Calculated properties

[r2SCAN meta-GGA] Ta2WGa2 [P4/mbm]: number of electrons in occupied 5d states per Ta atom = 4.1, Ta 5d-band center vs. EF (occupied states) = -2.83 eV, number of electrons in occupied 5d states per W atom = 5.0, W 5d-band center vs. EF (occupied states) = -2.49 eV, number of electrons in occupied 4s states per Ga atom = 1.0, Ga 4s-band center vs. EF (occupied states) = -8.12 eV
[r2SCAN+rVV10] RbKNaBi [P6_3mc]: number of electrons in occupied 6p states per Bi atom = 4.7, occupied Bi 6p band center relative to the valence band maximum = -0.55 eV
[r2SCAN meta-GGA] Y2Ag3 [I4/mmm]: number of electrons in occupied 4d states per Y atom = 2.2, Y 4d-band center vs. EF (occupied states) = -2.01 eV, number of electrons in occupied 4d states per Ag atom = 9.7, Ag 4d-band center vs. EF (occupied states) = -5.18 eV
[r2SCAN+rVV10] orthorhombic As: number of electrons in occupied 4s states per As atom = 1.8, As 4s-band center vs. EF (occupied states) = -11.01 eV, number of electrons in occupied 4p states per As atom = 3.2, As 4p-band center vs. EF (occupied states) = -3.89 eV